DFT results

When Ti6PdSe2 in P-62m is calculated with HSE06, the computed electronic band gap is 0.00 eV.
We ran LDA on Hf2VS2Se4 in Cm and found that its computed electronic band gap is 0.00 eV.
When gupeiite (Fe3Si) (no spin) is calculated with MS1, the computed electronic band gap is 0.44 eV. In the lab, Fe3Si (Fm-3m) shows a band gap of 0 eV (metallic, no gap).
When Ta3Mo2CN4 in P3m1 is calculated with r2SCAN, the computed electronic band gap is 0.00 eV.
We ran HSE06+D3 on C18H12Br4 in P-1 (-1.2% biaxial strain in the (001) plane) and found that its computed electronic band gap is 2.18 eV.
When CaMgLa2O5 in Immm is calculated with DD-r²SCANH, the computed electronic band gap is 4.95 eV.
We ran WC on MnPdSb4 in P2/m (spins parallel) and found that its computed electronic band gap is 0.00 eV.
When TaNb2MoC4 in P-1 (C2/m order) is calculated with r2SCAN, the computed electronic band gap is 0.00 eV.
We ran HSE06 on HgZnSeTe in Cc and found that its computed electronic band gap is 0.87 eV.
When CdB2O4 in I4/m (-3.6% uniaxial strain along [001]) is calculated with HSE06, the computed electronic band gap is 4.22 eV.
When Ba3RuFe2Se9 in P-3m1 is calculated with r2SCAN, the computed electronic band gap is 0.00 eV.
We ran HSE06 on TaNb2Mo2W6 in Cm (-3% biaxial strain in the (100) plane, other dimensions held) and found that its computed electronic band gap is 0.00 eV.
We ran PBEsol+D3 on B1 ZnO (-1.5% uniaxial strain along [001]) and found that its computed electronic band gap is 0.77 eV. As measured, unstrained ZnO (phase not stated) has a band gap of 3.2 eV (near room temperature).
We ran HSE06 on SrNbO3 in P63mc (at 15 GPa) (remark: doubtful) and found that its computed electronic band gap is 1.13 eV.
We ran LDA on Fe5Sn in P-3m1 and found that its computed electronic band gap is 0.00 eV.
We ran HSE06 on KSmS2 in R-3m and found that its computed electronic band gap is 0.00 eV.
When C20H17ClN2O4 in P1 (at 2 GPa) is calculated with HSE06+D3, the computed electronic band gap is 4.15 eV.
When Rh2CoAs in I4/mmm (on the lattice of Rh2CoSb) is calculated with HSE06, the computed electronic band gap is 0.00 eV.
When Al2W2O7 in C2/m is calculated with optB88-vdW, the computed electronic band gap is 0.00 eV.
When Co7Ni5 in Pmm2 (+3% uniaxial strain along [001], other dimensions held) is calculated with HISS, the computed electronic band gap is 0.00 eV.
When Mg2V2O7 in P-1 (+1.5% biaxial strain in the (001) plane) is calculated with M06-SX, the computed electronic band gap is 5.11 eV.
We ran HSE06 on Hg3Zn3Se4Te2 in P3m1 and found that its computed electronic band gap is 0.56 eV.
We ran MN12-SX on Pb4SSe2Te in Cmme and found that its computed electronic band gap is 0.90 eV.
We ran rev-vdW-DF2 on Hf6MoCu in Pmmm and found that its computed electronic band gap is 0.00 eV.